DFT results

At the r2SCAN+rVV10 level, Sc-doped polar orthorhombic Hf0.5Zr0.5O2 (Pca2₁) with Sc on 12.5% of cation sites and charge-compensating vacancies on 3.12% of O sites (coherent with the (111) plane of the polar phase at -2% biaxial strain, in its own most stable orientation, one SQS supercell (Hf14Zr14Sc4O62)) (remark: the best-oriented polar phase is strongly distorted) shows an effective coordination number of scandium of 6.3, a mean bond length around Sc of 2.130 Å, an effective coordination number of hafnium of 6.6, a mean bond length around Hf of 2.114 Å, an effective coordination number of zirconium of 6.6 and a mean bond length around Zr of 2.137 Å.